When NdFe2SiC [Cmcm] is calculated with DFT (PBE) (remark: 4f moments left out), the net magnetic moment is 0.0 μB per atom. When CsIn2SbO6 [C2/m] is calculated with r2SCAN meta-GGA, the volume is 19 Å³ per atom. When NaAcTc2O6 [R32] is calculated with r2SCAN+rVV10, the largest atomic moment is 1.46 μB, the magnetisation is 0.00 T and the lead of parallel spins over the best other order is -372 meV per magnetic atom. When Lu2Pd2ZnGa [P-62m] is calculated with r2SCAN meta-GGA, the ratio of the density of states at the Fermi level to its mean on the fuller side is 1.39 and the mean density of states on the fuller side is 0.44 per eV per atom.